We ran PBEsol on r2SCAN geometries on one impact of a neutral 25 eV Xe atom on fluorine-terminated silicon (100) in the 2×1 reconstruction (one F at each end of every dimer) (at normal incidence onto a 0 K slab, aimed 0.1 Å from the highest Si, flight line 0.59 Å from F (height 1.5 Å above the top) and 0.10 Å from Si (at the top)) (remark: not checked against measurements; one trajectory, not a mean) and found that its net energy change of the relaxed slab plus any departed species at rest, relative to the pristine slab and the free projectile is 5.84 eV.